According to r2SCAN meta-GGA, the point defect Ge_Mg[0] (site 2 of 3) in Sr2Mg4InGe3 [P-4m2, #115] (30-atom cell) has a density of states within about 0.4 eV of the Fermi level of 0.219 states/eV per atom.